Computed values

r²SCAN+rVV10 gives tetragonal YZrSb [I4/mmm] (remark: the magnetic order is undecided) a magnetic moment of 0.10 μB per atom.
r²SCAN predicts that YCuZn [Imm2] has a magnetic moment of 0.00 μB per atom.
r²SCAN gives tetragonal PtHg2 [P4/mmm] a magnetic moment of 0.00 μB per atom.
r²SCAN gives cubic BaAl2 [Fd-3m] a magnetic moment of 0.00 μB per atom.
r²SCAN gives monoclinic Tc2FeP4 [C2/m] a magnetic moment of 0.00 μB per atom.
r²SCAN+rVV10 predicts that cubic Mg3AsCl3 [Pm-3m] has a magnetic moment of 0.00 μB per atom.
GGA-PBEsol predicts that orthorhombic Na4Mg5Se5Cl4 [Pmn2_1] has a magnetic moment of 0.00 μB per atom.
r²SCAN+rVV10 gives monoclinic lithium trifluoroberyllate [C2/c] a magnetic moment of 0.00 μB per atom.
r²SCAN predicts that monoclinic PaPtP [Cc] has a magnetic moment of 0.00 μB per atom.
r²SCAN+rVV10 predicts that monoclinic titanium tritelluride [P2_1/m] has a magnetic moment of 0.00 μB per atom.
r²SCAN gives hexagonal ScAuGe [P-6m2] a magnetic moment of 0.00 μB per atom.
r²SCAN gives rhombohedral Cs2SrV2O7 [R-3m] a magnetic moment of 0.00 μB per atom.